{"compound": "amorphous ternary oxide containing indium and gallium in a mole ratio of 3 to 1", "system": "O atom (bonded to 2 In and 1 Ga at 1.82 to 2.19 Å), melt-quench model no. 3, without defects", "method": "r2SCAN with semicore states", "remark": "such values missed their lab check; a learned potential made the glass", "C_Q(¹⁷O) [MHz]": 5.01}
{"compound": "a-InGaZnO₄ obtained at a quenching rate of 270 K ps⁻¹", "system": "O atom (bonded to 2 In and 2 Zn; 2.64 Å from the defect) at interstitial H (charge +1; as a hydroxyl; nearest metals Ga at 2.4 Å, Zn at 2.5 Å, Zn at 2.6 Å, In at 2.9 Å and Zn at 2.9 Å)", "method": "r2SCAN meta-GGA", "remark": "such values missed their lab check; a learned potential made the glass; includes a lasting rearrangement of the glass", "C_Q(¹⁷O) [MHz]": 2.04, "EFG asymmetry parameter η": 0.48}
{"compound": "amorphous In-Ga-Zn-O (In:Ga:Zn = 2:3:1)", "system": "O atom (bonded to 3 Ga; 2.93 Å from the defect) at interstitial H (charge -1; as H on metal; nearest metals Ga at 1.8 Å, In at 2.0 Å, Ga at 2.8 Å, Ga at 3.0 Å and Ga at 3.2 Å)", "method": "HSE06 on r2SCAN geometries", "remark": "such values missed their lab check; a learned potential made the glass; usually not the lowest form at this charge", "C_Q(¹⁷O) [MHz]": 6.34}
{"compound": "amorphous In-Ga-Zn-O (In:Ga:Zn = 2:2:1)", "system": "O atom (bonded to 1 In and 2 Zn at 1.87 to 2.02 Å), melt-quench model no. 1, without defects", "method": "HSE06 on r2SCAN geometries", "remark": "such values missed their lab check; a learned potential made the glass", "C_Q(¹⁷O) [MHz]": 5.82}